Computed values

Q: What does HSE06-D3(BJ)//r²SCAN+rVV10 give for the reaction Mo(C6H6)2 → Mo(C6H6)* + C6H6 on methylated amorphous SiO2 with 2.8 Si-CH3/nm² and 1.4 OH/nm² (model of SiOCH) (1.45 nm² cell) (remark: r2SCAN+rVV10 missed its lab check on barriers; a lower path may exist; a structure isn't fully relaxed; from a constrained structure, not a true saddle; one patch of a glass that a learned potential made; the slab may have a lower form)?
A: The ETS relative to the separated reactants is 0.68 eV.

Task: estimate the rev-vdW-DF2//r²SCAN+rVV10 result for the reaction [C2H5S]* + HfCl4 → Cl* + [C2H5S]HfCl3* at a full inhibitor layer of diethyl sulfide (bound by Et2S → C2H5S* + C2H5*; 2.7 per nm²) on bare W(110) (1.48 nm² cell) (remark: not checked against measurements; an unconfirmed saddle).
Answer: ETS relative to the separated reactants -0.41 eV

Task: estimate the rev-vdW-DF2//r²SCAN+rVV10 result for the reaction Ru(chd)(CO)3 → C9H7O3Ru* + H* (by C-H scission; Ru(chd)(CO)3 = tricarbonyl(1,3-cyclohexadiene)ruthenium) at a full inhibitor layer of 3-hexyne (bound by hexyne → C6H9* + ½ H2; 3.2 per nm²), less one molecule per cell, on bare Ru(0001) surface (1.57 nm² cell) (remark: not checked against measurements).
Answer: ETS relative to the separated reactants 0.90 eV, transition-state energy relative to the adsorbed state 1.40 eV and change in transition-state energy due to the inhibitor (inhibited − uninhibited, most favorable site on each) 3.31 eV

Task: estimate the rev-vdW-DF2//r²SCAN+rVV10 result for the reaction [C6H5S]* + MoCl5 → Cl* + [C6H5S]MoCl4 at a full inhibitor layer of benzenethiol (bound by PhSH + OH* → C6H5S* + H2O; 2.7 per nm²), less one molecule per cell, on amorphous Al2O3 with 7.2 OH per nm² (1.11 nm² cell) (remark: not checked against measurements; an unconfirmed saddle; one patch of a glass that a learned potential made; the slab has a lower form).
Answer: ETS relative to the separated reactants -0.93 eV and transition-state energy relative to the adsorbed state 0.61 eV